Calculated properties

* vacuum-separated HfO₂ (001) slab containing 6 cation layers and constructed from the monoclinic structure (space group P21/c), 2×1 cell, bare, 1 Nb on Hf sites and 1 N on O sites per 53 Å² cell, dopants in the outermost cation layer: PBEsol on r2SCAN+rVV10 geometries (remark: the same calculation in r2SCAN+rVV10 missed its lab check) segregation energy from the film's middle (negative if favorable) -0.828 eV per Nb